DFT results

We ran PBE0 on a nitrogen-on-oxygen substitution (site 1 of 3) in zinc metasilicate (R3m) (8.33% N substitution) and found that its theoretical largest Eg near the Fermi energy is 3.255 eV, its theoretical HOMO-LUMO gap is 3.255 eV, its net spin magnetisation per cell is 1 Bohr magnetons and its largest atomic spin magnetic moment is 0.590 Bohr magnetons.

When Bi2 Cs3 Cu1 Rb2 (R-3m) is calculated with r2SCAN meta-GGA, the theoretical E_gap is 0.9 eV.

We ran rev-vdW-DF2 on the (11-20) surface of GaB3N3P (P3m1) (5.8 Å film) and found that its electron affinity χ is 4.1 eV.

When C1 Hf2 N2 Nb2 (Imm2) is calculated with PET-OMAD-S (machine-learned potential), the incompressibility is 229 GPa.

We ran DFT (PBEsol) on an aluminum-on-gallium substitution in Ga1 Ni2 O4 (I41/amd) (1 out of 4) and found that its DOS near EF (about ±0.4 eV) is 0.482 states/eV per atom, its spin polarization near the Fermi level is 84.25 %, its net spin magnetisation per cell is 12 Bohr magnetons and its largest atomic spin magnetic moment is 1.184 Bohr magnetons.

We ran r2SCAN+rVV10 on a cobalt-on-chromium substitution in Cr1 Na2 Sc1 Se4 (P2/m) (1 out of 4) and found that its theoretical largest Eg near the Fermi energy is 0.521 eV and its theoretical HOMO-LUMO gap is 0.000 eV.

When Mg0.5Zn0.5O (alloy) is measured, the band gap is 4.5 eV (film). We ran HSE12 on ordered Mg0.5Zn0.5O(100) (Pmma) (thickness t = 6.4 Å) and found that its theoretical E_gap is 4.3 eV.

We ran PET-OMat-S (machine-learned potential) on Mn3Si (Pmmn) (remark: without LO-TO splitting) and found that its maximum zone-center phonon frequency (no LO-TO splitting) is 364 cm-1.

We ran vdW-DF-cx on NiOsAl4B4 (P4/m) (remark: doubtful: it includes the strain energy of another functional's geometry) and found that its enthalpy of mixing ΔH_mix from the P4/mbm end members NiAl2B2 and OsAl2B2 is -3.784 meV per atom.

When Cu substituting for Pd in YPdZnGe2 (I-4m2) (1 in 5) is calculated with r2SCAN+SOC, the DOS near EF (about ±0.4 eV) is 0.202 states/eV per atom.

We ran PET-MAD-S 1.6 (machine-learned potential) on Zr substituting for Sc (8-fold site) in Sc5Si3 (P63/mcm) (1 in 30) and found that its ΔE_sub is 0.1 eV.

We ran r2SCAN meta-GGA on a copper-on-platinum substitution in Mg5 Pt1 Y1 (Cmcm) (1 out of 6) and found that its lattice constant a is 4.274 Å, its lattice parameter b is 10.09 Å, its lattice constant c is 14.31 Å, its average distance from the dopant site to its 9 nearest neighbors is 2.846 Å and its relative change in volume per atom is -0.001 %.